DFT results

At the rev-vdW-DF2 level, the reaction Ti(CH3CH(CH3)OH)(CH3CH(CH3)O)3N* → Ti(CH3CH(CH3)O)3N* + CH3CH(CH3)OH* on N/Ti-terminated TiN(100) shows a Ti-O bond length in the transition state (breaking bond) of 3.68 Å, a modulus of the imaginary harmonic frequency of the transition structure on a rigid slab of 55 cm⁻¹, a q_Bader(ads) at the TS of -1.21 e and a ZPE correction to Ea,fwd of -0.02 eV.

At the rev-vdW-DF2 level, the reaction Ti(CH3CH(CH3)O)3* → Ti(CH3CH(CH3)O)2* + CH3CH(CH3)O* on Al-terminated γ-TiAl(110) (remark: the program warned about an electronic state) shows a Ti-O bond length in the transition state (breaking bond) of 3.06 Å, a modulus of the imaginary harmonic frequency of the transition structure on a rigid slab of 115 cm⁻¹, a q_Bader(ads) at the TS of -1.45 e and a ZPE correction to Ea,fwd of -0.03 eV.